When orthorhombic nickel monogermanide is calculated with rev-vdW-DF2, the density of states N(E) averaged over approximately EF ± 0.4 eV is 0.344 states/eV per atom.

When LaPdGaAl (R3m) is calculated with MS2, the density of states N(E) averaged over approximately EF ± 0.2 eV is 0.616 states/eV per atom and the mean magnitude of the group velocity on the Fermi surface is 4.088 10⁵ m/s.

We ran vdW-DF3-opt1 on HfScZn2 (Fm-3m) and found that its elastic modulus C44 is 78.85 GPa, its Poisson's ratio from the Hill-averaged bulk and shear moduli is 0.305, its polycrystalline P-wave velocity is 4.487 km s⁻¹, its transverse sound velocity vt of the polycrystalline aggregate is 2.378 km s⁻¹ and its θD from the mean sound velocity is 305.0 K.

When CuTl2PSe2 (I-4m2) is calculated with r2SCAN+D3(BJ)-ATM, the density of states N(E) averaged over approximately EF ± 0.2 eV is 0.074 states/eV per atom.